Within r2SCAN+rVV10, a neutral Si atom on In's site in clean InN(0001)-2×2 with In adatoms (1.30 nm² cell) (remark: the polar slab has an unscreened field) is found to have a mean length of the Si atom's bonds to the host (in an adatom's place) of 2.49 Å, a mean length of the Si atom's bonds to the host (in the top atomic layer (a site that bears an adatom)) of 1.99 Å, a mean Si–host bond length, layer 1, threefold site of 1.71 Å, a ⟨d(Si–host)⟩ for Si in atomic layer 3 of 1.80 Å and an average bond length between Si and its host neighbors in the fifth atomic layer of 1.80 Å.